DFT results

## SnGe5 [P2_1/m], gallium atom occupying a tin lattice site, 1 out of 8
MACE-MPA-0 (machine-learned potential) results
substitutional energy: -0.1 eV

## CeScSb [I4/mmm]
PBEsol results
E_form: -0.7 eV/atom